{"compound": "Sn₂AuPdSr(100) slab", "space_group": "#129", "system": "film thickness 4.7 Å", "method": "hybrid DFT (HSE06)", "calculated electronic band gap [eV]": 0.0}
{"compound": "Pd3Ag", "space_group": "Pm-3m", "method": "BEEF-vdW", "calculated electronic band gap [eV]": 0.0}
{"compound": "W₅NbTa₂", "space_group": "#139", "method": "HSE12s", "calculated electronic band gap [eV]": 0.0}
{"compound": "Y₃Sb₂S", "space_group": "#164", "method": "hybrid DFT (HSE06)", "calculated electronic band gap [eV]": 0.0}
{"compound": "CuAgCs₂O₄(010) slab", "space_group": "#38", "system": "film thickness 10.4 Å", "method": "hybrid DFT (HSE06)", "calculated electronic band gap [eV]": 2.7}
{"compound": "ordered ScSe₀.₈S₀.₂(110) slab", "space_group": "#87", "system": "film thickness 12.0 Å", "method": "HISS+SOC", "calculated electronic band gap [eV]": 0.0}
{"compound": "Bi2Te2Se", "space_group": "C2/m", "method": "LDA (VWN)", "calculated electronic band gap [eV]": 0.2, "experimental value": "Bi2Te2Se (R-3m): band gap 0.3 eV"}
{"compound": "ScTe4", "system": "(100) film, about 13 Å thick, with S for the outermost Te", "method": "HSE12s+SOC", "calculated electronic band gap [eV]": 0.0}
{"compound": "In₂Ag₄SbAsSe₈", "space_group": "#8", "method": "GW (G0W0 from HSE06)", "calculated electronic band gap [eV]": 2.1}
{"compound": "MnBa₃Sb₂O₆(101̄0) slab", "space_group": "#164", "system": "film thickness 15.0 Å", "method": "PBEsol+DMFT", "calculated electronic band gap [eV]": 0.0}
{"compound": "RbCsSb₂S₄(100) slab", "space_group": "#5", "system": "film thickness 11.8 Å", "method": "DFT (r2SCAN)", "calculated electronic band gap [eV]": 2.1}
{"compound": "PbCdOCl2", "space_group": "P21/c", "system": "(010) surface, 18.1 Å film", "method": "HSEsol", "calculated electronic band gap [eV]": 4.4}
{"compound": "Ti₂Te₃(010) slab", "space_group": "#12", "system": "film thickness 5.6 Å", "method": "DFT (r2SCAN)", "calculated electronic band gap [eV]": 0.0}
{"compound": "HfZr2S2Te2Se2", "space_group": "Cm", "method": "r2SCAN+D3(BJ)", "calculated electronic band gap [eV]": 0.0}
{"compound": "KGaTe2", "space_group": "I-42d", "method": "DFT (PBEsol)", "calculated electronic band gap [eV]": 1.3}
{"compound": "CoTiAs(010) slab", "space_group": "#62", "system": "film thickness 7.3 Å", "method": "DFT (PBEsol)", "calculated electronic band gap [eV]": 0.0}